Within PET-MAD-S 1.6 (machine-learned potential), LaGaTeSe (space group Pm) is found to have a wavenumber of the lowest-lying optical phonon at the Brillouin zone centre (negative if imaginary) of 49.23 cm⁻¹.
Rh<sub>5</sub>Co (space group P4/mmm) (under uniaxial strain of -2% in the [001] direction) was studied in PBEsol, where its average DOS within approximately ±0.4 eV of the Fermi level equals 1.381 states/eV per atom, its highest spin magnetic moment among all atomic sites equals 1.574 Bohr magnetons, its strain energy equals 4.674 meV atom⁻¹ and its uniaxial normal stress (compression negative) equals -5.595 GPa.